Calculated properties

With ωB97M-V/C-PCM//B3LYP-D4, we obtain for the process CH3C(O)OOH + SiH2F(GeH3) → CH3COOH + SiHF(OH)(GeH3) in the aqueous phase (1 M undissociated species in pure water, implicit solvent only) (remark: checked against only a few measurements) a change in Gibbs energy on reaction at 25 °C of -438.7 kJ mol⁻¹.

With ωB97M-V/SMD//B3LYP-D4, we obtain for the process HF + GeH4 → GeH3F + H2 in the aqueous phase (1 M undissociated species in pure water, implicit solvent only) (remark: checked against only a few measurements; the continuum hydrates HF too weakly) a change in Gibbs energy on reaction at 25 °C of -30.3 kJ mol⁻¹ and a reaction electronic energy of -26.2 kJ mol⁻¹.

Calculations on the formation of In(OH)2(NH2)(H2O) and InF(OH)2(H2O) from HF and In(OH)2(NHIn(OH)2(H2O))(H2O) in aqueous solution (1 M undissociated species in pure water, implicit solvent only) with PBE0-D3(BJ)/SMD//B3LYP-D4 (remark: checked against only a few measurements; the continuum hydrates HF too weakly) yield a change in Gibbs energy on reaction at 25 °C of -40.7 kJ mol⁻¹.

With LC-ωPBE-D3(BJ)/SMD//B3LYP-D4, we obtain for the aqueous reaction H2O + Zn(OH)(OZn(OH)(H2O)2)(H2O)2 → Zn(OH)2(H2O)2 + Zn(OH)2(H2O)2 (1 M undissociated species in pure water, implicit solvent only) (remark: checked against only a few measurements) a change in Gibbs energy on reaction at 25 °C of 56.1 kJ mol⁻¹.

Calculations on the formation of AlF3(H2O) and Al(OH)3(H2O) from HF and Al(OH)2(OAlF2(H2O))(H2O) in aqueous solution (1 M undissociated species in pure water, implicit solvent only) with r²SCAN-D4/SMD//B3LYP-D4 (remark: checked against only a few measurements; the continuum hydrates HF too weakly) yield a change in Gibbs energy on reaction at 25 °C of -12.7 kJ mol⁻¹.

With r²SCAN-D4/SMD//B3LYP-D4, we obtain for the aqueous reaction CH3C(O)OOH + SiH2(OH)(SbH2) → CH3COOH + SiH2(OH)(OSbH2) (undissociated molecules at 1 mol/L in pure water, no explicit solvent) (remark: checked against only a few measurements) a change in Gibbs energy on reaction at 25 °C of -408.2 kJ mol⁻¹.

Calculations on the process CH3C(O)OOH + Si2H6 → CH3COOH + SiH2(OH)(SiH3) in the aqueous phase (1 M undissociated species in pure water, implicit solvent only) with PBE0-D3(BJ)/SMD//B3LYP-D4 (remark: checked against only a few measurements) yield a change in Gibbs energy on reaction at 25 °C of -400.2 kJ mol⁻¹.

With DLPNO-CCSD(T)/CBS//B3LYP-D4 plus ωB97M-V/SMD solvation, we obtain for the transformation of Sn(OH)2(CH3)(OSn(OH)2(CH3)) into Sn(OH)2(CH3)(NH2) and Sn(OH)3(CH3) by reaction with NH3 under aqueous conditions (1 M undissociated species in pure water, implicit solvent only) (remark: checked against only a few measurements) a change in Gibbs energy on reaction at 25 °C of 23.2 kJ mol⁻¹.